wurtzite-type AlN with beryllium substituted on 8.33% and germanium on 8.33% of the cation sites (zero pressure, one Al40Be4Ge4N48 SQS, single-domain state) was studied in hybrid DFT (HSE06) (remark: the same calculation in r2SCAN+rVV10 missed its lab check), where its piezoelectric coefficient d33 equals 5.0 pm/V, its piezoelectric coefficient d31 equals -2.0 pm/V, its piezoelectric coefficient d15 equals -2.3 pm/V and its d33,f (clamped film, along c) equals 3.81 pm/V. the elementary step CCC(CH3)CO* + * → CCC(CH2)CO* + H* on Ru(10-15) was studied in harmonic transition-state theory on r2SCAN+rVV10//rev-vdW-DF2 (remark: the same calculation in rev-vdW-DF2 missed its lab check on barriers), where its log10 of the forward rate constant in s⁻¹ at 200 °C equals 4.8, its log10 of the forward rate constant in s⁻¹ at 300 °C equals 6.2, its log10 of the forward rate constant in s⁻¹ at 400 °C equals 7.2 and its log10 kb (s⁻¹ per site, unit coverages) at 300 °C equals 4.9. gaseous CuCp⁻ (doublet, anion of: (cyclopentadienyl)copper) was studied in ωB97X-D3(BJ) (remark: a structure keeps a stray imaginary mode), where its Cu partial atomic charge (Hirshfeld) equals -0.21 e, its net Hirshfeld charge on the C₅H₅ ligand equals -0.79 e, its net Hirshfeld spin population at the Cu site equals 0.87 and its Hirshfeld spin population ρs(Cp) equals 0.13. Within DFT (PBEsol), wurtzite-type Al0.75Sc0.25N with magnesium substituted on 4.17% and silicon on 4.17% of the cation sites (stress-free, Al32Sc12Si2Mg2N48 SQS supercell, one configuration) (remark: the same calculation in r2SCAN+rVV10 missed its lab check) is found to have a high-frequency dielectric constant perpendicular to the c axis of 5.21 and an ε∞,∥ of 5.49. HF2⁻-induced splitting of Si(OH)2F-OSiH3 (SiO2 model cluster) at its Si–O bond under aqueous conditions (with 3 extra explicit water molecules and 1 M etchant, via an associative route) was studied in ωB97M-V/SMD//B3LYP-D4 (remark: this method missed its lab check), where its Δ‡G at 25 °C (greatest increase from the reactants or any preceding local minimum) equals 36.9 kJ/mol, its log10 k (Eyring, per bond, k in s⁻¹, 25 °C, 1 M etchant) equals 6.3 and its decimal logarithm of the second-order Eyring rate coefficient per bond in dm³ mol⁻¹ s⁻¹ at 25 °C and infinite dilution equals 6.3. An O atom (bonded to 2 In and 2 Ga; 3.83 Å from the defect) at interstitial H (charge -1; as H on metal; nearest metals Ga at 1.8 Å, In at 1.9 Å, Ga at 2.7 Å, Zn at 3.0 Å and In at 3.1 Å) in non-crystalline InGaZnO4 was studied in HSE06 on r2SCAN geometries (remark: such values missed their lab check; a learned potential made the glass; usually not the lowest form at this charge), where its C_Q(¹⁷O) equals -2.96 MHz. Within ωB97X-D3(BJ), gaseous Zn(OMe)2 (name: dimethoxozinc) is found to have a distance from central Zn to ligand O of 1.765 Å and a bond angle ∠(O–Zn–O) of 175 deg. the first intermediate in the aqueous cleavage of the Ge-O bond of Ge(OH)2F-OGe(OH)3 (a cluster model of GeO2) by F⁻ (3 further explicit waters, etchant at 1 mol/L, associative path; at this point: adduct) was studied in B3LYP-D4/C-PCM, where its distance between the central Ge and the leaving O equals 1.788 Å. Within r2SCAN+rVV10, (Sc, P) co-doped monoclinic Hf0.5Zr0.5O2 (P21/c) with 3.12% Sc and 3.12% P on the cation sites (stress-free, Hf15Zr15ScPO64 SQS supercell, one configuration) is found to have a mean net Bader charge of Sc of 2.13 e, a mean net Bader charge of Hf of 2.72 e, a mean net Bader charge of Zr of 2.68 e, a mean net Bader charge of P of 3.84 e and a mean net Bader charge of O of -1.36 e. transfer of one H atom from adsorbed cyclo[CH2CH2CH2CH2CH2] to the surface, giving cyclo[CH2CH2CH2CH2CH]*, on the silicon-terminated (10-12) facet of TaSi2 was studied in harmonic transition-state theory on r2SCAN+rVV10//rev-vdW-DF2 (remark: the same calculation in rev-vdW-DF2 missed its lab check on barriers; the barrier may be too low, as DFT didn't follow the whole path), where its log10 of the forward rate constant in s⁻¹ at 200 °C equals 0.2, its log10 of the forward rate constant in s⁻¹ at 300 °C equals 2.2, its log10 of the forward rate constant in s⁻¹ at 400 °C equals 3.6, its log10 kb (s⁻¹ per site, unit coverages) at 300 °C equals -0.4 and its reactive sticking coefficient at 300 °C (log10) equals -9.8. Ar bound to a monovacancy in elemental rhodium (space group Fm-3m) was studied in RPBE on rescaled r2SCAN geometries (remark: not checked against measurements; the small cell strains the interstitial, raising its energy), where its log₁₀ cv for 50% Ar trapping at 100 °C (cv in vacancies per host atom) equals -92.3, its log₁₀ cv for 50% Ar trapping at 400 °C (cv in vacancies per host atom) equals -51.5 and its log₁₀ cv for 50% Ar trapping at 800 °C (cv in vacancies per host atom) equals -32.6. the reaction CuI* + Si(CH3)3* → Cu* + SiI(CH3)3* on Cu(111) was studied in rev-vdW-DF2 (remark: this method puts whole depositions too far uphill), where its reaction energy E_rxn, non-interacting separate adsorbates equals 0.69 eV.